NaBa3US6 [R-3c] was studied in r2SCAN+rVV10, where its net moment equals 0.00 μB per atom.

Within r2SCAN+rVV10, K3Bi2MnSe6 [C2/m] is found to have a net moment of 0.33 μB per atom.

Within r2SCAN+rVV10, PuHI [P4/nmm] is found to have a net moment of 2.00 μB per atom.

Within r2SCAN, Ag3Mg4Mo6O24 [P-1] is found to have a net moment of 0.03 μB per atom.

Within r2SCAN, Mn2Ni5Sn [Pbam] is found to have a net moment of 1.29 μB per atom.

Within r2SCAN, Rh2NiGa [Fm-3m] is found to have a net moment of 0.52 μB per atom.

Within r2SCAN+U, Tl2Nb6VCl18 [R-3] is found to have a net moment of 0.11 μB per atom.

Within r2SCAN, Cs4NaPu3O12 [Im-3m] is found to have a net moment of 0.15 μB per atom.

Cs2FeCr(CN)6 [Fm-3m] was studied in r2SCAN, where its net moment equals 0.12 μB per atom.

Gd3CoGe2 [Pnma] was studied in r2SCAN, where its net moment equals 3.51 μB per atom.

Within r2SCAN, Hf2MoFe5B2 [P4/mbm] is found to have a net moment of 0.00 μB per atom.

Within r2SCAN+rVV10, Ag3TcI2Cl6 [C2/m] is found to have a net moment of 0.17 μB per atom.

Within r2SCAN, MnAl2 [C2/c] is found to have a net moment of 0.00 μB per atom.

Within r2SCAN, Ti5CrGa2 [P-4m2] is found to have a net moment of 0.00 μB per atom.

Within r2SCAN, MnPt2Sn4 [R-3m] is found to have a net moment of 0.00 μB per atom.

CsFe2P5O16 [Pc] was studied in r2SCAN+U, where its net moment equals 0.00 μB per atom.

VRhGa2 [Fm-3m] was studied in r2SCAN, where its net moment equals 0.67 μB per atom.

MnFe3(PO4)4 [Pmn2_1] was studied in r2SCAN+U, where its net moment equals 0.04 μB per atom.

Within r2SCAN, TiFeNiAl [F-43m] is found to have a net moment of 0.00 μB per atom.

Within r2SCAN, NiPd12Al3 [P4/mmm] is found to have a net moment of 0.00 μB per atom.

Within r2SCAN, K2Na2NpO4 [C2/m] is found to have a net moment of 0.00 μB per atom.

Within r2SCAN+U, MgNiSiO4 [Pnma] is found to have a net moment of 0.00 μB per atom.

Within r2SCAN, Li3NpN3 [Pm-3m] is found to have a net moment of 0.00 μB per atom.

Within r2SCAN+U, Rb2CuNiCl6 [I4/mmm] is found to have a net moment of 0.00 μB per atom.